Computed values

HSE06 hybrid DFT gives a (100) film of K₂PdS₂ (around 9 Å in thickness) a calculated band gap of 0.00 eV.